Calculated properties

## Ba$_{24}$Ge$_7$O$_{40}$Ta in I-4m2, #119
r²SCAN results
volume per atom: 17.5 Å^3/atom

## Al$_6$Co$_5$Mn in Cmmm, #65
r²SCAN results
largest site-resolved magnetic moment: 3.14 μB
saturation magnetization: 0.14 T
spin polarization ratio at the Fermi energy (absolute value): 50 %
min(E$_{non}$-FM) − E$_{FM}$: 11 meV per magnetic atom

## Ruddlesden-Popper Cr$_2$O$_7$Sr$_3$
HSE06 results
magnetic moment: 0.00 μB per atom

## Mg5O4(OH)2 in R-3m
r2SCAN+rVV10 results
shear elastic modulus: 86 GPa
Young's modulus E: 205 GPa

## HoLiSe$_2$ in R-3m, #166
r2SCAN+rVV10 results
ΔE$_f$: -1.97 eV/atom

## KDyTe₂ in R3̄m, no. 166
optB86b-vdW results
ΔE$_f$: -1.43 eV/atom

## VNi4Zn3 in I4/mmm
r²SCAN results
ΔE$_f$: -0.16 eV/atom

## As$_2$O$_6$Pb in P-31m, #162
HSE06 results
theoretical direct gap E$_g$^dir: 4.24 eV